Simulation summary

crystal & space group & case & functional & remark & calculated band gap [eV] & measured \\
\hline
akimotoite (MgSiO$_3$) & - & uniaxially strained by -1.5% along [1-100] & AK13 & - & 8.17 & unstrained MgSiO3 (enstatite, Pbca): band gap 8.8 eV (300 K, normal-incidence specular reflectance) \\
Sr$_3$TiSnO$_7$ & I4mm & - & HSEsol & - & 3.51 & - \\
TaFeNi$_2$ & P4/mmm & - & PBEsol+DMFT & - & 0.00 & - \\
C$_{18}$H$_{12}$Br$_4$ & P-1 & under biaxial strain of -1.2% in the (001) plane & M06-HF & - & 6.72 & - \\
Co$_5$Cu & P-6m2 & - & hybrid DFT (HSE06) & - & 0.00 & - \\
Fe5GaIn2 & P4/mmm & at 15 GPa & GAM & - & 0.00 & - \\
Cr$_3$Te$_2$Se$_2$ & C2/m & ISPIN = 1 & HSEsol & - & 0.00 & - \\
FePtPdCu & F-43m & - & HSE12s & - & 0.00 & - \\
USn & P63/mmc & - & DFT (r2SCAN) & doubtful: it relaxed to a cell whose proportions differ from the given one's by over 8% & 0.00 & - \\
Ba$_2$Cu$_4$Sn$_3$Bi & P-4m2 & under biaxial strain of +2% in the (100) plane & r²SCAN+SOC & - & 0.00 & - \\
CaZn & Cmcm & - & hybrid DFT (HSE06) & - & 0.00 & - \\
Sn$_2$H$_2$Cl$_4$ & P2$_1$/c & under biaxial strain of -1% in the (001) plane & DFT (LDA) & - & 3.07 & - \\
Sn$_3$Br$_4$I$_2$ & P-3m1 & under biaxial strain of +1% in the (0001) plane & ωB97X & - & 6.51 & - \\
Ag$_2$AsOF$_5$ & Imm2 & - & DFT (r2SCAN) & - & 1.78 & - \\
CN$_2$OSe$_2$ & P2$_1$2$_1$2$_1$ & - & HSE06+D3(BJ) & - & 1.91 & - \\
ordered PdTe$_{0.5}$Se$_{1.5}$ & Pc & - & vdW-DF2 & - & 0.00 & - \\
RuCuAl & Imma & uniaxially strained by +0.5% along [001] & DFT-PBEsol & - & 0.00 & - \\
Co$_3$Ni$_3$Pd$_2$ & Pmmm & - & HSE12s & - & 0.00 & - \\
Co$_3$Cd$_2$ & P4/mmm & - & DFT (r2SCAN) & - & 0.00 & - \\
FeB & P-6m2 & -0.75% uniaxial strain along [1-100] & hybrid DFT (HSE06) & - & 0.00 & unstrained FeB (Pnma): band gap 0 eV (a metal, no gap) \\
InSnBi & Pnma & - & DFT-PBEsol & - & 0.00 & - \\
ordered Zr$_5$Mo$_{0.5}$W$_{0.5}$ & P-1 & - & HSE12s & - & 0.00 & - \\
RbMnP & P4/nmm & - & BEEF-vdW & doubtful: this method may have relaxed the cell to another structure than the given one & 0.00 & - \\
La$_4$IrRh$_3$Au$_2$ & Cm & ε = +2.25% along [100], all other strain components zero & hybrid DFT (HSE06) & - & 0.00 & - \\